{"compound": "La5Pd2Pt5", "space_group": "C2/m", "method": "r²SCAN", "reflectance at a wavelength of 450 nm [%]": 43, "reflectance at a wavelength of 550 nm [%]": 45, "reflectance at a wavelength of 633 nm [%]": 45, "reflectance at a wavelength of 650 nm [%]": 45}
{"compound": "hexagonal Pt2SbTe2", "space_group": "P6_3/mmc", "method": "r2SCAN+rVV10", "Pt-5d N(EF) per eV per Pt atom": 0.25, "Sb-5s N(EF) per eV per Sb atom": 0.027, "Sb-5p N(EF) per eV per Sb atom": 0.18, "Te-5s N(EF) per eV per Te atom": 0.017, "Te-5p N(EF) per eV per Te atom": 0.42}
{"compound": "rhombohedral Cs3SbSeS3", "space_group": "R3c", "method": "r2SCAN+rVV10", "occupied Se 4p band center relative to the valence band maximum [eV]": -0.75, "number of electrons in occupied 3p states per S atom": 4.9, "occupied S 3p band center relative to the valence band maximum [eV]": -1.18}
{"compound": "orthorhombic Ca2Ir5Ga4", "space_group": "Fmmm", "method": "r²SCAN", "stiffness coefficient c44 [GPa]": 47.5, "stiffness coefficient c55 [GPa]": 60.6, "stiffness coefficient c66 [GPa]": 46.0}
{"compound": "cis-diamminedichloroplatinum(II)", "method": "r²SCAN", "non-SOC r2SCAN band gap [eV]": 1.98}
{"compound": "monoclinic Ba6PtP2", "space_group": "C2/m", "method": "r2SCAN+rVV10", "minimum Ba–Pt interatomic distance [Å]": 3.11, "minimum Ba–P interatomic distance [Å]": 3.14}
{"compound": "tetragonal IrAuIn4", "space_group": "P4/mmm", "method": "r²SCAN", "free-carrier plasma energy without interband screening [eV]": 6.77, "minimum unscreened plasma energy over polarizations [eV]": 6.55, "position of the lowest plasmon resonance [eV]": 12.65, "plasmonic quality factor −ε1/ε2 at 633 nm": 0.90, "solar absorptivity of the opaque material [%]": 30, "light transmittance τv of a 10 nm layer [%]": 43}
{"compound": "La4GaTe2Se", "space_group": "P2/m", "method": "r2SCAN+rVV10", "(ρλ)_max (worst transport axis) [×10⁻¹⁶ Ω m²]": 31.7}
{"compound": "rhombohedral Sr2Mn(BO3)2", "space_group": "R-3m", "method": "r2SCAN+U", "ΔE_hull [meV atom⁻¹]": 24, "density [g/cm³]": 4.41}
{"compound": "monoclinic barium pyrovanadate", "space_group": "C2/m", "method": "r2SCAN with spin–orbit coupling", "valence-band spin-splitting energy [meV]": 0.00, "valence-band spin-splitting constant [eV Å]": 0.00, "magnitude of the conduction-band spin splitting [meV]": 0.00, "spin-splitting strength α in the conduction band [eV Å]": 0.00}
{"compound": "monoclinic Ca6PN2I3", "space_group": "C2/m", "method": "r2SCAN+rVV10", "Vzz(P) [×10²¹ V/m²]": 1.23, "asymmetry parameter of the electric field gradient at P": 0.07, "Vzz(N) [×10²¹ V/m²]": 0.92, "asymmetry parameter of the electric field gradient at N": 0.06, "unsigned quadrupole coupling constant (QCC) of N [MHz]": 0.457, "highest N NQR frequency [MHz]": 0.350}
{"compound": "Nb2Rh3In2", "space_group": "R-3m", "method": "r²SCAN", "ε′(633 nm)": 7.6, "optical dielectric constant (imaginary part, 633 nm)": 20}
{"compound": "hexagonal Sc6GaAs2", "space_group": "P-62m", "method": "r²SCAN", "Sc-3d N(EF) per eV per Sc atom": 0.64, "Ga-4s N(EF) per eV per Ga atom": 0.027, "Ga-4p N(EF) per eV per Ga atom": 0.11, "As-4s N(EF) per eV per As atom": 0.002, "As-4p N(EF) per eV per As atom": 0.048}
{"compound": "hexagonal CsZnAs", "space_group": "P-6m2", "method": "r2SCAN+rVV10", "electron band mass [mₑ]": 0.11}
{"compound": "Sr2NiRhO6", "space_group": "I4/m", "method": "HSE06", "highest Ni on-site moment magnitude within atom-centered spheres [Bohr magnetons]": 1.68, "highest Rh on-site moment magnitude within atom-centered spheres [Bohr magnetons]": 1.33, "highest O on-site moment magnitude within atom-centered spheres [Bohr magnetons]": 0.22}
{"compound": "Pd3Sn2Sb", "space_group": "Cmcm", "method": "r²SCAN", "remark": "metallic, and in good metals electrons carry most of the heat", "bulk/shear modulus ratio": 3.75, "P-wave velocity VP [km/s]": 4.14, "S-wave velocity VS [km/s]": 1.84, "average elastic wave velocity vm [km/s]": 2.07, "ΘD [K]": 227, "κ_min [W/mK]": 0.59}